{"formula": "Hf2Se3S", "sg": "Cm", "case": "2D form, 2L", "xc": "PBE0@PBE", "EA [eV]": 4.5}
{"formula": "SnO", "sg": "Pmn2_1", "case": "2D form, 1 monolayer", "experimental value": "SnO (P4/nmm): electron affinity 3.8 eV (printed film about 4 nm thick, UPS)", "xc": "DFT-LDA", "EA [eV]": 3.2}
{"formula": "Pb5S4Se", "sg": "R-3m", "case": "(11-20) surface, 8.4 Å film", "xc": "DFT (PBEsol)", "EA [eV]": 3.4}
{"formula": "CuPt-ordered InGaSb2(11-20) surface", "case": "4.5 Å slab", "xc": "DFT-LDA", "EA [eV]": 4.0}